Simulation summary

With MACE-MPA-0 (machine-learned potential), we obtain for a free-standing 2D crystal of GeSSe (strained +2% along both in-plane axes) a wavenumber of the lowest-lying optical phonon at the Brillouin zone centre (negative if imaginary) of 118.8 cm⁻¹.

Calculations on CoPdB [Ima2] with MACE-MPA-0 (machine-learned potential) yield a wavenumber of the lowest-lying optical phonon at the Brillouin zone centre (negative if imaginary) of 57.49 cm⁻¹.

Calculations on rhombohedral In4AlN5 [R3m] with PET-OMAD-S (machine-learned potential) yield a wavenumber of the lowest-lying optical phonon at the Brillouin zone centre (negative if imaginary) of 52.76 cm⁻¹.

Calculations on NaNdO2 [I41/amd] (on the lattice of NaGdO2) with DFT (PBE) yield a wavenumber of the lowest-lying optical phonon at the Brillouin zone centre (negative if imaginary) of 69.14 cm⁻¹.